{"formula": "Si4C3Ge", "sg": "P-4m2", "case": "neutral Si vacancy (next to 4 C), 32-atom cell", "xc": "r2SCAN meta-GGA", "mean outward relaxation of the nearest neighbours around the defect [Å]": 0.199, "largest displacement of a host atom [Å]": 0.223}